Calculated properties

Crystal, Case, Theory, Remark, Result
COOH adsorbed on Mo(321) with a precoverage of 3.6 N(CH3)2 nm⁻², cell cross-section 1.11 nm^2, rev-vdW-DF2, -, "Bader charge on the adsorbate (net) -0.93 e; work function change upon adsorption, ΔΦ 0.18 eV; ω_max of the adsorbate (harmonic) 3459 cm^-1"
NiCp2 adsorbed on bare monoclinic HfO2(-111), "coverage 0.76 per nm², intact", r²SCAN+rVV10, -, "Bader charge on the adsorbate (net, positive for electron loss) 0.07 e; vacuum energy level shift on adsorption -0.82 eV; absolute Hirshfeld spin moment of the adsorbate 1.94 μ_B"
Ti[N(CH3)2]4 adsorbed on the clean (111) surface of Al, "adsorbed as the whole molecule, 0.91 per square nanometre", r²SCAN+rVV10, "partly dissociated, with a bond stretched by over 18%; some Bader basins are ill defined", "Bader charge on the adsorbate (net, positive for electron loss) -0.74 e"
"pyridine adsorbed on Si(111), with one F on each top Si atom", "adsorbed as the whole molecule, 0.87 per square nanometre", r²SCAN+rVV10, an idealized termination; some Bader basins are ill defined, "Bader charge on the adsorbate (net, positive for electron loss) 0.07 e"
"CHCNH on the Al/Cu-terminated η2-CuAl(001) surface, with a the longest and b the shortest cell axis", -, rev-vdW-DF2, -, Bader charge on the adsorbate (net) -0.90 e; ΔΦ upon adsorption (1 adsorbate per 1.23 nm²) -0.27 eV; ω_max of the adsorbate (harmonic) 3345 cm^-1
"Hf(NMe2)4 adsorbed on AlN(0001), with OH on three in four of the top Al atoms and H2O on the rest", "adsorbed as the whole molecule, 1.00 per square nanometre", r²SCAN+rVV10, "the slab has an unscreened polarization field; the surface is metastable, as it has a lower form; at best metastable, as a reacted form is lower in r2SCAN+rVV10", "Bader charge on the adsorbate (net, positive for electron loss) 0.12 e; vacuum energy level shift on adsorption -0.15 eV"
"SiHCl2 adsorbed on a PtSi(011) slab (axes b < a < c), Si-terminated and precovered with 17.7 Pt per nm²", cell cross-section 1.58 nm^2, rev-vdW-DF2, an adsorbed state may be short-lived, "Bader charge on the adsorbate (net) 0.47 e; work function change upon adsorption, ΔΦ -0.07 eV; ω_max of the adsorbate (harmonic) 2143 cm^-1"
SiH3 adsorbed on Ni/Si-terminated NiSi(111) precovered with 1.9 Me-amd per nm², "1.54 nm² cell, Me-amd: N,N'-dimethylacetamidinate", rev-vdW-DF2, "the layer rearranges into a higher form than its reference, and a lower one may exist; the search may have missed a lower arrangement of the layer", "Bader charge on the adsorbate (net) -0.15 e; work function change upon adsorption, ΔΦ -0.34 eV; ω_max of the adsorbate (harmonic) 2102 cm^-1"
SiH2I adsorbed on Si-terminated tetragonal MoSi2(112) precovered with 8.1 Cl per nm², 1.24 nm² cell, rev-vdW-DF2, the surface itself rearranges; the layer rearranges into a lower form than its reference; the layer has a lower arrangement that the search missed; may include a further rebuilding of the surface, "Bader charge on the adsorbate (net) 0.13 e; work function change upon adsorption, ΔΦ -0.07 eV; ω_max of the adsorbate (harmonic) 2227 cm^-1"
Al(CH3)2 at the Al-terminated (100) surface of RuAl precovered by 2.5 acac per nm², "1.61 nm² cell, acac: acetylacetonate", rev-vdW-DF2, -, "Bader charge on the adsorbate (net) 0.56 e; work function change upon adsorption, ΔΦ 0.03 eV; ω_max of the adsorbate (harmonic) 3006 cm^-1"
SiCl3 on Si-terminated NbSi2(10-12) with 3.9 preadsorbed Si atoms per nm², cell cross-section 1.53 nm^2, rev-vdW-DF2, the surface itself rearranges; the search may have missed a lower arrangement of the layer, "Bader charge on the adsorbate (net) -0.23 e; work function change upon adsorption, ΔΦ 0.27 eV; ω_max of the adsorbate (harmonic) 550 cm^-1"
Ir(PF3)4 adsorbed on the Ir(111) surface precovered with 5.0 × 10^14 O atoms/cm², cell cross-section 1.61 nm^2, rev-vdW-DF2, a pose with a barely broken bond is lower; an adsorbed state may be short-lived, "Bader charge on the adsorbate (net) -0.20 e; work function change upon adsorption, ΔΦ -0.05 eV; ω_max of the adsorbate (harmonic) 876 cm^-1"
Co(CO)4 on the Co/Si-terminated CoSi(100) surface at an initial Si adatom coverage of 13.7 nm⁻², cell cross-section 1.17 nm^2, rev-vdW-DF2, the surface itself rearranges, "Bader charge on the adsorbate (net) -2.28 e; work function change upon adsorption, ΔΦ 0.32 eV; ω_max of the adsorbate (harmonic) 2042 cm^-1"
Zn(C2H5)2 adsorbed on the Ru(0001) surface precovered with 5.9 × 10^14 Cl atoms/cm², cell cross-section 1.02 nm^2, rev-vdW-DF2, "an adsorbed state may be short-lived; only a state on top of the layer, and a chemisorbed one may have been missed", "Bader charge on the adsorbate (net) 0.02 e; work function change upon adsorption, ΔΦ -0.07 eV; ω_max of the adsorbate (harmonic) 2989 cm^-1"
MoF6 adsorbed on Si-terminated Mo3Si(110) precovered with 5.2 I per nm², 1.35 nm² cell, rev-vdW-DF2, -, "Bader charge on the adsorbate (net) -1.30 e; work function change upon adsorption, ΔΦ 0.53 eV; ω_max of the adsorbate (harmonic) 657 cm^-1"
N2 adsorbed on Rh(111) with a precoverage of 3.0 PF3 nm⁻², cell cross-section 1.01 nm^2, rev-vdW-DF2, -, "Bader charge on the adsorbate (net) -0.16 e; work function change upon adsorption, ΔΦ 0.00 eV; ω_max of the adsorbate (harmonic) 2162 cm^-1"
SiFI2 on Si-terminated Mo5Si3(110), -, rev-vdW-DF2, -, Bader charge on the adsorbate (net) -0.45 e; ΔΦ upon adsorption (1 adsorbate per 1.01 nm²) -0.35 eV; ω_max of the adsorbate (harmonic) 728 cm^-1
CHF3 adsorbate on a clean bixbyite Y2O3(111) slab, "adsorbed as the whole molecule, 0.52 per square nanometre", r²SCAN+rVV10, -, "Bader charge on the adsorbate (net, positive for electron loss) -0.04 e; vacuum energy level shift on adsorption -0.06 eV"
"atomic N adsorbed on fluorinated anatase TiO2(001), with 4.7 terminal F per nm²", coverage of 0.78 nm⁻², r²SCAN+rVV10, the real surface's reconstruction is left out; a bond of the surface opens, "Bader charge on the adsorbate (net, positive for electron loss) -0.39 e; vacuum energy level shift on adsorption -0.06 eV; absolute Hirshfeld spin moment of the adsorbate 0.50 μ_B"
cyclo-CH2CH2CH2CH2CH2CH2CH2CH_ads at the Pt(111) surface, -, rev-vdW-DF2, -, Bader charge on the adsorbate (net) 0.14 e; ΔΦ upon adsorption (1 adsorbate per 1.29 nm²) -0.85 eV; ω_max of the adsorbate (harmonic) 2969 cm^-1
"SiMe3(NMe2) adsorbed on fluorinated rutile GeO2(110), with 5.6 terminal F and 5.6 bridging F per nm²", "adsorbed as the whole molecule, 0.93 per square nanometre", r²SCAN+rVV10, "the gap nearly closes, so it's sensitive to the cell and method", "Bader charge on the adsorbate (net, positive for electron loss) 0.53 e; vacuum energy level shift on adsorption -2.24 eV; absolute Hirshfeld spin moment of the adsorbate 0.51 μ_B"
"CoCl2(ads) on (Al,Co)-terminated CoAl(110) with CH3(ads) already present at 6.6 nm⁻²", cell cross-section 0.91 nm^2, rev-vdW-DF2, "the layer rearranges into a higher form than its reference, and a lower one may exist", "Bader charge on the adsorbate (net) -0.91 e; work function change upon adsorption, ΔΦ 0.86 eV; ω_max of the adsorbate (harmonic) 377 cm^-1"
"SiH3 on the Si-precovered (7.2 atoms nm⁻²), Si-terminated tetragonal WSi2(112) surface", cell cross-section 1.24 nm^2, rev-vdW-DF2, the surface itself rearranges, "Bader charge on the adsorbate (net) 0.14 e; work function change upon adsorption, ΔΦ -0.20 eV; ω_max of the adsorbate (harmonic) 2157 cm^-1"
"atomic Cl adsorbed on IrSi(011) (indexed with b < a < c, Si termination) pre-dosed to 8.9 Cl per nm²", cell cross-section 1.57 nm^2, rev-vdW-DF2, -, "Bader charge on the adsorbate (net) -0.69 e; work function change upon adsorption, ΔΦ 0.00 eV; ω_max of the adsorbate (harmonic) 336 cm^-1"
SiH2I2 adsorbed on bare Ni(111), "coverage 1.20 per nm², intact", r²SCAN+rVV10, "at best metastable, as a reacted form is lower in r2SCAN+rVV10", "Bader charge on the adsorbate (net, positive for electron loss) 0.05 e; adsorption-induced work function change -1.27 eV; absolute Hirshfeld spin moment of the adsorbate 0.03 μ_B"
"SiF2 precursor or reactant on an unpassivated cubic TaN (100) surface, distorted", "adsorbed as the whole molecule, 0.65 per square nanometre", r²SCAN+rVV10, "the thin slab distorts; the surface is metastable, as it has a lower form; a bond of the surface opens", "Bader charge on the adsorbate (net, positive for electron loss) 1.52 e; adsorption-induced work function change -0.07 eV"
atomic H adsorbed on Al-terminated θ-CuAl2(001) precovered with 19.2 H per nm², cell cross-section 1.46 nm^2, rev-vdW-DF2, -, "Bader charge on the adsorbate (net) -0.84 e; work function change upon adsorption, ΔΦ -0.02 eV; ω_max of the adsorbate (harmonic) 1712 cm^-1"
"CF2 adsorbed on GaN(0001), with H on three in four of the top Ga atoms", "coverage 0.95 per nm², intact", r²SCAN+rVV10, "the slab has an unscreened polarization field; at best metastable, as a reacted form is lower in r2SCAN+rVV10", "Bader charge on the adsorbate (net, positive for electron loss) 0.08 e; vacuum energy level shift on adsorption -0.69 eV"
"GaMe3 adsorbed on Ge(111), with one Cl on each top Ge atom", "adsorbed as the whole molecule, 0.80 per square nanometre", r²SCAN+rVV10, -, "Bader charge on the adsorbate (net, positive for electron loss) 0.01 e; vacuum energy level shift on adsorption 0.02 eV"
SiBrCH3 adsorbed on a Si-terminated ZrSi2(021) slab (axes c < a < b), -, rev-vdW-DF2, -, Bader charge on the adsorbate (net) -0.09 e; ΔΦ upon adsorption (1 adsorbate per 0.92 nm²) -0.28 eV; ω_max of the adsorbate (harmonic) 3032 cm^-1
SiHCl3 adsorbed on Si-terminated C54-TiSi2(111) precovered with 3.9 (Cp) per nm², cell cross-section 1.82 nm^2, rev-vdW-DF2, the layer has a lower arrangement that the search missed, "Bader charge on the adsorbate (net) -0.01 e; work function change upon adsorption, ΔΦ 0.16 eV; ω_max of the adsorbate (harmonic) 2240 cm^-1"
AlI3 adsorbed on Al/Ir-terminated IrAl(110) precovered with 2.9 PF3 per nm², 1.02 nm² cell, rev-vdW-DF2, an adsorbed state may be short-lived, "Bader charge on the adsorbate (net) 0.48 e; work function change upon adsorption, ΔΦ -0.01 eV; ω_max of the adsorbate (harmonic) 415 cm^-1"